Relaxed structures from a DFT study of In at the Σ13 (510)[001] symmetric tilt grain boundary in bcc Mo

They can include metastable forms and reference structures, such as a clean host or a free molecule. Learned potentials proposed many of the starting structures, and made any amorphous part.

A slab (1 In and 125 Mo atoms), relaxed in r2SCAN with the first 18 atoms held:
126
Lattice="4.7262 8.0329 0 -4.7262 8.0329 0 0 0 38.15" pbc="T T F"
Mo -0.001 0.581 16.855
Mo -1.576 8.614 16.855
Mo 1.574 8.614 16.855
Mo -0.001 3.778 17.191
Mo -1.576 11.811 17.191
Mo 1.574 11.811 17.191
Mo -3.152 6.834 18.464
Mo -0.001 6.834 18.464
Mo 3.15 6.834 18.464
Mo -3.152 9.975 18.459
Mo -0.001 9.975 18.459
Mo 3.15 9.975 18.459
Mo -0.001 3.777 19.731
Mo -1.576 11.81 19.731
Mo 1.574 11.81 19.731
Mo -0.001 0.579 20.065
Mo -1.576 8.612 20.065
Mo 1.574 8.612 20.065
Mo -1.578 4.216 6.505
Mo 1.573 4.217 6.505
Mo -0.003 12.249 6.505
Mo -1.577 7.394 7.108
Mo 1.573 7.39 7.108
Mo -0.004 15.426 7.108
Mo -0.003 2.524 7.527
Mo -1.578 10.557 7.527
Mo 1.573 10.557 7.527
Mo -3.153 5.575 8.118
Mo -0.003 5.575 8.119
Mo 3.148 5.575 8.119
Mo -3.153 8.63 8.733
Mo -0.003 8.63 8.733
Mo 3.148 8.63 8.733
Mo -1.578 3.688 9.407
Mo 1.573 3.688 9.407
Mo -0.002 11.721 9.407
Mo -1.578 6.792 10.054
Mo 1.573 6.792 10.054
Mo -0.002 14.825 10.054
Mo -0.002 1.837 10.616
Mo -1.578 9.87 10.616
Mo 1.573 9.87 10.616
Mo -0.002 4.945 11.226
Mo -1.578 12.978 11.226
Mo 1.573 12.978 11.226
Mo -3.153 8.027 11.87
Mo -0.002 8.026 11.87
Mo 3.149 8.026 11.87
Mo -1.578 3.086 12.464
Mo 1.573 3.086 12.464
Mo -0.002 11.118 12.464
Mo -1.577 6.179 13.141
Mo 1.573 6.179 13.14
Mo -0.002 14.211 13.141
Mo -0.002 1.226 13.719
Mo -1.577 9.259 13.719
Mo 1.574 9.259 13.719
Mo -0.002 4.348 14.279
Mo -1.577 12.381 14.279
Mo 1.574 12.381 14.279
Mo -3.152 7.411 15.007
Mo -0.001 7.411 15.007
Mo 3.149 7.411 15.007
Mo -3.152 10.495 15.479
Mo -0.001 10.495 15.478
Mo 3.149 10.495 15.479
Mo -1.577 5.632 16.27
Mo 1.574 5.632 16.269
Mo -0.001 13.665 16.269
Mo -1.576 5.63 20.656
Mo 1.574 5.63 20.656
Mo -0.002 13.663 20.657
Mo -3.152 10.496 21.432
Mo -0.002 10.497 21.439
Mo 3.15 10.497 21.438
Mo -3.152 7.41 21.914
Mo -0.001 7.41 21.908
Mo 3.15 7.41 21.908
Mo -0.001 4.349 22.643
Mo -1.577 12.382 22.643
Mo 1.574 12.381 22.634
Mo 0 1.225 23.197
Mo -1.578 9.258 23.197
Mo 1.574 9.257 23.195
Mo -1.578 6.182 23.793
Mo 1.574 6.184 23.795
Mo -0.001 14.215 23.793
Mo -1.575 3.092 24.467
Mo 1.574 3.093 24.453
Mo -0.003 11.125 24.467
Mo -0.002 8.025 25.035
Mo 3.15 8.025 25.035
Mo -3.152 8.035 25.06
Mo -0.001 4.944 25.687
Mo -1.578 12.977 25.687
Mo 1.574 12.984 25.668
Mo -0.002 1.848 26.295
Mo -1.577 9.881 26.295
Mo 1.574 9.885 26.299
Mo -1.578 6.795 26.906
Mo 1.574 6.801 26.917
Mo -0.001 14.828 26.906
Mo -1.583 3.698 27.537
Mo 1.573 3.688 27.537
Mo 0.004 11.731 27.537
Mo -0.001 8.645 28.113
Mo 3.148 8.645 28.113
Mo -3.153 8.65 28.17
Mo -3.153 5.532 28.734
Mo 0.002 5.546 28.741
Mo 3.145 5.546 28.741
Mo -0.028 2.465 29.401
Mo -1.551 10.498 29.401
Mo 1.573 10.477 29.446
Mo -1.56 7.41 30.006
Mo 1.573 7.41 30.05
Mo -0.019 15.443 30.006
Mo 1.573 4.347 30.648
Mo -1.587 4.383 30.616
Mo 0.008 12.416 30.616
Mo -0.053 9.276 31.05
Mo 3.199 9.277 31.05
Mo 0.019 6.043 31.632
Mo 3.127 6.043 31.632
Mo -3.153 6.149 31.612
In -3.153 9.336 31.563

A slab (1 In and 125 Mo atoms), relaxed in r2SCAN with the first 18 atoms held:
126
Lattice="4.7262 8.0329 0 -4.7262 8.0329 0 0 0 38.15" pbc="T T F"
Mo -0.001 0.581 16.855
Mo -1.576 8.614 16.855
Mo 1.574 8.614 16.855
Mo -0.001 3.778 17.191
Mo -1.576 11.811 17.191
Mo 1.574 11.811 17.191
Mo -3.152 6.834 18.464
Mo -0.001 6.834 18.464
Mo 3.15 6.834 18.464
Mo -3.152 9.975 18.459
Mo -0.001 9.975 18.459
Mo 3.15 9.975 18.459
Mo -0.001 3.777 19.731
Mo -1.576 11.81 19.731
Mo 1.574 11.81 19.731
Mo -0.001 0.579 20.065
Mo -1.576 8.612 20.065
Mo 1.574 8.612 20.065
Mo -1.578 4.214 6.505
Mo 1.573 4.215 6.505
Mo -0.003 12.247 6.505
Mo -1.578 7.392 7.108
Mo 1.573 7.391 7.108
Mo -0.003 15.424 7.108
Mo -0.003 2.523 7.527
Mo -1.578 10.556 7.527
Mo 1.573 10.556 7.527
Mo -3.153 5.574 8.118
Mo -0.003 5.574 8.118
Mo 3.148 5.574 8.118
Mo -3.153 8.629 8.733
Mo -0.003 8.629 8.733
Mo 3.148 8.629 8.733
Mo -1.578 3.687 9.407
Mo 1.573 3.687 9.407
Mo -0.003 11.72 9.407
Mo -1.578 6.791 10.054
Mo 1.573 6.791 10.054
Mo -0.002 14.824 10.054
Mo -0.002 1.836 10.616
Mo -1.578 9.869 10.616
Mo 1.573 9.869 10.616
Mo -0.002 4.944 11.225
Mo -1.578 12.977 11.225
Mo 1.573 12.977 11.225
Mo -3.153 8.026 11.87
Mo -0.002 8.026 11.87
Mo 3.149 8.025 11.87
Mo -1.577 3.085 12.464
Mo 1.573 3.085 12.464
Mo -0.002 11.118 12.464
Mo -1.577 6.178 13.14
Mo 1.573 6.178 13.14
Mo -0.002 14.211 13.14
Mo -0.002 1.225 13.719
Mo -1.577 9.258 13.718
Mo 1.574 9.258 13.719
Mo -0.002 4.347 14.279
Mo -1.577 12.38 14.279
Mo 1.574 12.38 14.279
Mo -3.152 7.41 15.007
Mo -0.002 7.41 15.007
Mo 3.149 7.41 15.007
Mo -3.152 10.494 15.478
Mo -0.002 10.494 15.479
Mo 3.149 10.494 15.478
Mo -1.576 5.631 16.269
Mo 1.574 5.631 16.269
Mo -0.001 13.664 16.268
Mo -1.576 5.63 20.658
Mo 1.574 5.63 20.658
Mo -0.001 13.665 20.655
Mo -3.152 10.498 21.437
Mo -0.001 10.498 21.437
Mo 3.15 10.498 21.437
Mo -3.152 7.412 21.914
Mo -0.001 7.41 21.908
Mo 3.15 7.412 21.914
Mo -0.001 4.351 22.644
Mo -1.577 12.383 22.639
Mo 1.574 12.383 22.639
Mo -0.001 1.227 23.19
Mo -1.577 9.26 23.201
Mo 1.574 9.26 23.201
Mo -1.577 6.183 23.797
Mo 1.574 6.183 23.797
Mo -0.001 14.217 23.792
Mo -1.577 3.096 24.459
Mo 1.574 3.096 24.459
Mo -0.002 11.131 24.462
Mo -3.152 8.03 25.04
Mo -0.002 8.028 25.03
Mo 3.149 8.03 25.04
Mo -0.002 4.956 25.699
Mo -1.578 12.981 25.682
Mo 1.575 12.981 25.682
Mo -0.002 1.863 26.29
Mo -1.576 9.886 26.303
Mo 1.573 9.886 26.303
Mo -1.572 6.797 26.919
Mo 1.568 6.796 26.919
Mo -0.002 14.835 26.917
Mo -1.58 3.711 27.526
Mo 1.576 3.711 27.526
Mo -0.002 11.736 27.544
Mo -0.002 8.64 28.097
Mo -3.154 8.653 28.107
Mo 3.15 8.653 28.107
Mo -3.153 5.549 28.75
Mo 3.149 5.549 28.75
Mo -0.002 5.55 28.811
Mo -0.002 2.45 29.427
Mo -1.566 10.495 29.42
Mo 1.562 10.495 29.42
Mo -1.596 7.461 30.014
Mo 1.592 7.461 30.014
Mo -0.002 15.462 30.058
Mo -1.642 4.352 30.56
Mo 1.638 4.352 30.56
Mo -0.002 12.43 30.63
Mo -3.189 9.296 31.038
Mo 3.185 9.296 31.038
Mo -0.002 9.201 31.058
Mo -3.121 6.088 31.661
Mo 3.117 6.088 31.661
In -0.002 6.195 32.112

A slab (1 In and 126 Mo atoms), relaxed in r2SCAN with the first 18 atoms held:
127
Lattice="4.7262 8.0329 0 -4.7262 8.0329 0 0 0 38.15" pbc="T T F"
Mo -0.001 0.581 16.855
Mo -1.576 8.614 16.855
Mo 1.574 8.614 16.855
Mo -0.001 3.778 17.191
Mo -1.576 11.811 17.191
Mo 1.574 11.811 17.191
Mo -3.152 6.834 18.464
Mo -0.001 6.834 18.464
Mo 3.15 6.834 18.464
Mo -3.152 9.975 18.459
Mo -0.001 9.975 18.459
Mo 3.15 9.975 18.459
Mo -0.001 3.777 19.731
Mo -1.576 11.81 19.731
Mo 1.574 11.81 19.731
Mo -0.001 0.579 20.065
Mo -1.576 8.612 20.065
Mo 1.574 8.612 20.065
Mo -1.578 4.216 6.505
Mo 1.573 4.217 6.505
Mo -0.002 12.249 6.505
Mo -1.577 7.394 7.108
Mo 1.574 7.391 7.108
Mo -0.003 15.427 7.108
Mo -0.002 2.525 7.527
Mo -1.578 10.557 7.527
Mo 1.573 10.558 7.527
Mo -3.153 5.576 8.118
Mo -0.002 5.576 8.118
Mo 3.149 5.576 8.118
Mo -3.153 8.63 8.733
Mo -0.002 8.63 8.733
Mo 3.149 8.63 8.733
Mo -1.578 3.688 9.406
Mo 1.573 3.688 9.407
Mo -0.002 11.721 9.406
Mo -1.577 6.792 10.054
Mo 1.573 6.792 10.054
Mo -0.002 14.825 10.054
Mo -0.002 1.838 10.616
Mo -1.577 9.87 10.616
Mo 1.573 9.871 10.616
Mo -0.002 4.945 11.225
Mo -1.577 12.978 11.225
Mo 1.574 12.978 11.225
Mo -3.153 8.026 11.87
Mo -0.002 8.026 11.87
Mo 3.149 8.026 11.87
Mo -1.577 3.086 12.463
Mo 1.574 3.086 12.464
Mo -0.002 11.119 12.463
Mo -1.577 6.179 13.14
Mo 1.574 6.179 13.14
Mo -0.002 14.212 13.14
Mo -0.002 1.226 13.719
Mo -1.577 9.259 13.719
Mo 1.574 9.259 13.719
Mo -0.002 4.348 14.279
Mo -1.577 12.381 14.279
Mo 1.574 12.381 14.279
Mo -3.152 7.411 15.007
Mo -0.001 7.411 15.007
Mo 3.149 7.411 15.007
Mo -3.152 10.494 15.478
Mo -0.001 10.495 15.478
Mo 3.149 10.494 15.478
Mo -1.577 5.632 16.269
Mo 1.574 5.632 16.269
Mo -0.001 13.665 16.269
Mo -1.576 5.63 20.656
Mo 1.574 5.63 20.656
Mo -0.001 13.663 20.659
Mo -3.152 10.497 21.437
Mo -0.001 10.496 21.437
Mo 3.15 10.497 21.437
Mo -3.152 7.41 21.91
Mo -0.001 7.409 21.91
Mo 3.15 7.41 21.91
Mo -0.001 4.346 22.64
Mo -1.577 12.38 22.64
Mo 1.575 12.38 22.64
Mo -0.001 1.225 23.2
Mo -1.577 9.258 23.198
Mo 1.575 9.258 23.198
Mo -1.577 6.181 23.794
Mo 1.574 6.181 23.794
Mo -0.001 14.214 23.795
Mo -1.575 3.092 24.464
Mo 1.573 3.092 24.464
Mo -0.001 11.125 24.464
Mo -3.151 8.026 25.035
Mo -0.001 8.025 25.035
Mo 3.149 8.027 25.035
Mo -0.001 4.944 25.681
Mo -1.577 12.977 25.679
Mo 1.574 12.977 25.679
Mo -0.002 1.855 26.308
Mo -1.577 9.885 26.301
Mo 1.574 9.885 26.301
Mo -1.576 6.795 26.91
Mo 1.573 6.795 26.91
Mo -0.001 14.834 26.911
Mo -1.581 3.702 27.55
Mo 1.578 3.702 27.55
Mo -0.001 11.734 27.538
Mo -3.144 8.648 28.113
Mo -0.002 8.645 28.108
Mo 3.141 8.648 28.113
Mo -3.156 5.547 28.737
Mo -0.002 5.542 28.745
Mo 3.153 5.547 28.737
Mo -0.002 2.438 29.444
Mo -1.567 10.483 29.429
Mo 1.563 10.483 29.429
Mo -1.569 7.419 30.028
Mo 1.566 7.419 30.029
Mo -0.002 15.467 30.026
Mo -1.615 4.383 30.617
Mo 1.612 4.383 30.617
Mo -0.002 12.438 30.606
Mo -0.002 9.188 31.061
Mo -3.14 9.27 31.099
Mo 3.137 9.27 31.099
Mo -3.164 6.144 31.647
Mo 3.16 6.144 31.648
Mo -0.002 6.021 31.675
In -0.002 3.112 32.624
